Crystal, Symmetry, System, Functional, Calculated bandgap [eV]
Fe6SnSi, P4/mmm, no spin, PBEsol+SOC, 0.00
S2Se2V5, C2/m, "(001) biaxial strain, ε∥ = +3.6%, ε⊥ = 0", TASK, 0.00
Pt4NiCu5, C2/m, -, PBEsol+DMFT, 0.00
beta-F2Kr, P4_2/mnm, -, B1WC, 4.94